Calculated properties

compound, space group, functional, formation energy [eV per atom]
Hf2SiO6, I-42m, PBE0, -3.17
La2Pd6Cu3Al8, R-3m, DFT (PBE), -0.68